- orthorhombic KTlInF7 (potassium thallium indium fluoride) [Amm2]: PBEsol (remark: doubtful) hole mass (harmonic mean over directions) 2.941 m_e
- tungstenite (tungsten(IV) sulfide) [P6_3/mmc], 2D sheet, layer number N = 1: rev-vdW-DF2 hole mass (harmonic mean over directions) 0.424 m_e
- orthorhombic ordered Cd0.6Hg0.4S [Imm2]: PBEsol (remark: doubtful: the gap is so narrow that the bands may be inverted) hole mass (harmonic mean over directions) 0.108 m_e
- trigonal ordered InTe0.5Se0.5 [P-3m1], 2D sheet, layer count 2: rev-vdW-DF2 hole mass (harmonic mean over directions) 1.293 m_e
- Ca6SeTe2S3 [C2]: SOGGA11 hole mass (harmonic mean over directions) 0.405 m_e, shear modulus (Hill average) 28.19 GPa, Young's modulus (Hill average) 69.50 GPa, highest zone-centre vibration of the computed cell 254.1 cm⁻¹, Poisson's ratio (Hill average) 0.233, longitudinal speed of sound in a polycrystal 4.875 km/s
- orthorhombic Pb1 S1 Se3 Zn3 [Pmm2]: PBEsol (remark: doubtful) hole mass (harmonic mean over directions) 0.670 m_e
- YInI6 [C2]: rVV10 (remark: doubtful) hole mass (harmonic mean over directions) 1.062 m_e
- triclinic Ga2ScIn3N6 (gallium scandium indium nitride) [P1]: r²SCAN (remark: doubtful) hole mass (harmonic mean over directions) 0.433 m_e
- tetragonal Al2 B1 Ga1 N4 [I-4]: mTASK hole mass (harmonic mean over directions) 0.623 m_e
- monoclinic Al1 Bi1 Nb1 O8 Ta1 [P2]: PBEsol hole mass (harmonic mean over directions) 0.979 m_e, highest zone-centre vibration of the computed cell 784.4 cm⁻¹, median energy of the optical transitions 6.362 eV
- monoclinic InGaSe3 (indium gallium selenide) [P2_1/m], 2D sheet, layer count 4: rVV10 hole mass (harmonic mean over directions) 0.413 m_e
- triclinic As1 Bi2 O10 P1 Pb2 [P1]: HSE06 hole mass (harmonic mean over directions) 1.452 m_e, energy of mixing from PbBiPO5 and PbBiAsO5 in the P-1 structure 3.348 meV/atom
- monoclinic S2 Se4 Zr3 [C2/m]: r²SCAN+D3(BJ) hole mass (harmonic mean over directions) 0.502 m_e
- rhombohedral As1 Ba3 Be3 H3 P2 [R3]: PBEsol (remark: doubtful: two programs disagree under PBEsol) hole mass (harmonic mean over directions) 1.918 m_e
- monoclinic Ag1 Ga2 In2 Li2 Na1 S8 [C2]: PBEsol (remark: doubtful) hole mass (harmonic mean over directions) 0.640 m_e
- tetragonal ordered CuIn0.5Al0.5Te2 [I-4]: r²SCAN+D4 hole mass (harmonic mean over directions) 0.230 m_e
- rhombohedral ordered MgZr0.5Ti0.5O3 [R3]: N12 (remark: doubtful) hole mass (harmonic mean over directions) 2.292 m_e
- triclinic ordered Al0.1In0.3Ga0.6P [P1]: r²SCAN+D3(BJ) hole mass (harmonic mean over directions) 0.277 m_e
- monoclinic ordered Cd0.25Zn0.125Hg0.625S0.25Te0.75 [Cm]: SOGGA11 hole mass (harmonic mean over directions) 0.182 m_e
- rhombohedral ordered In0.2Al0.8P0.8As0.2 [R3m]: PBEsol hole mass (harmonic mean over directions) 0.331 m_e, shear modulus (Hill average) 41.12 GPa, Young's modulus (Hill average) 105.2 GPa, elastic constant C11 141.9 GPa, elastic constant C12 51.95 GPa
- Ba3Se2Po [P-3m1]: r²SCAN+D3(BJ)-ATM hole mass (harmonic mean over directions) 0.553 m_e
- Hg2Zn2S3Se [Cm]: PBEsol hole mass (harmonic mean over directions) 0.140 m_e, shear modulus (Hill average) 21.94 GPa, Young's modulus (Hill average) 59.18 GPa, Poisson's ratio (Hill average) 0.348, longitudinal speed of sound in a polycrystal 3.836 km/s
- Pb2Sn2S3Te [P-1]: HISS (remark: doubtful) hole mass (harmonic mean over directions) 0.100 m_e
- monoclinic ordered MoS0.5SeTe0.5 [Cm], 2D sheet, layer count 2: rVV10 hole mass (harmonic mean over directions) 3.671 m_e